First-principles data

monoclinic ZrBr$_{4}$ in P2/c, #13; rev-vdW-DF2 (remark: doubtful); directionally averaged hole effective mass (harmonic mean) 1.127 m_0
TaVN2 in P-6m2, +1% biaxial strain in the (0001) plane; r2SCAN; volume 9.9 A^3/atom